Computed values

| crystal | symmetry | theory | result |
|---|---|---|---|
| Cu<sub>2</sub>TiO<sub>3</sub>(SeO<sub>3</sub>) | P-1, #2 | r2SCAN+rVV10 | theoretical density 4.90 g/cm3; signed distance to the hull of all other phases (positive above) 51 meV/atom; crystal binding energy relative to isolated atoms 4.84 eV per atom |
| Cu<sub>3</sub>Al<sub>20</sub>Sb<sub>21</sub> | P3, #143 | r²SCAN | theoretical density 4.38 g/cm3; signed distance to the hull of all other phases (positive above) 56 meV/atom; crystal binding energy relative to isolated atoms 3.30 eV per atom |
| CuInO(AsO<sub>4</sub>) | P-1, #2 | r2SCAN+rVV10 | E<sub>form</sub> -1.40 eV per atom |
| TiSiOF<sub>6</sub> | P2<sub>1</sub>, #4 | r2SCAN+rVV10 | magnetic moment 0.00 Bohr magnetons per atom |